Simulation summary

InSb-IV (Cmcm) / r²SCAN+rVV10, with independent particles / film extinction coefficient at 193 nm: 2.12 / film RI at 193 nm: 0.74
Mg3RhSn (Cmcm) / r²SCAN, with independent particles / film extinction coefficient at 193 nm: 1.90 / film RI at 193 nm: 0.89 / film thickness required to reach an optical density of 3 at 193 nm: 60 nm
NaTl-type LiCd / r²SCAN, with independent particles / film extinction coefficient at 193 nm: 1.41 / film RI at 193 nm: 0.40 / film thickness required to reach an optical density of 3 at 193 nm: 85 nm
hexagonal Er1 Mg1 Pd1 (P6̄2m) / r²SCAN, with independent particles / film extinction coefficient at 193 nm: 1.64 / film RI at 193 nm: 1.13
cubic Ca1 Gd1 Hg2 (Fm3̄m) / r²SCAN, with independent particles / film extinction coefficient at 193 nm: 1.55 / film RI at 193 nm: 0.96 / film thickness required to reach an optical density of 3 at 193 nm: 73 nm
monoclinic Bi5 Na4 Sn2 (P2/m) / r²SCAN+rVV10, with independent particles / film extinction coefficient at 193 nm: 1.93 / film RI at 193 nm: 0.94
tetragonal Fe8 Si1 (I4/mmm) / r²SCAN, with independent particles / film extinction coefficient at 193 nm: 1.60 / film RI at 193 nm: 1.42 / film thickness required to reach an optical density of 3 at 193 nm: 68 nm
orthorhombic Bi1 In2 Se3 (Immm) / r²SCAN+rVV10, with independent particles / film extinction coefficient at 193 nm: 1.54 / film RI at 193 nm: 1.10
Ba2CuO2I (P21/m) / r²SCAN with the gap of HSE06, with independent particles / film extinction coefficient at 193 nm: 0.48 / film RI at 193 nm: 2.23
hexagonal Bi1 Ga1 Mg14 (P6̄m2) / r²SCAN, with independent particles / film extinction coefficient at 193 nm: 1.58 / film RI at 193 nm: 0.16
rhombohedral As1 Nd5 Te4 (R3̄m) / r²SCAN+rVV10, with independent particles / film extinction coefficient at 193 nm: 2.18 / film RI at 193 nm: 1.79 / film thickness required to reach an optical density of 3 at 193 nm: 49 nm
tetragonal B2 Co1 Ir5 Mg2 (P4/mbm) / r²SCAN, with independent particles / film extinction coefficient at 193 nm: 1.83 / film RI at 193 nm: 1.78 / film thickness required to reach an optical density of 3 at 193 nm: 59 nm
rhombohedral O12 S3 V2 (R3̄) / r²SCAN+U with the gap of HSE06, with independent particles / film extinction coefficient at 193 nm: 0.23 / film RI at 193 nm: 1.89
rhombohedral Al1 Ga1 O2 (R3̄m) / r²SCAN, with independent particles / film extinction coefficient at 193 nm: 0.65 / film RI at 193 nm: 1.55
hexagonal B1 Sn3 Zr5 (P6₃/mcm) / r²SCAN, with independent particles / film extinction coefficient at 193 nm: 2.56 / film RI at 193 nm: 1.81
ZrMn4Al8 (I4/mmm) / r²SCAN, with independent particles / film extinction coefficient at 193 nm: 2.68 / film RI at 193 nm: 1.56 / film thickness required to reach an optical density of 3 at 193 nm: 40 nm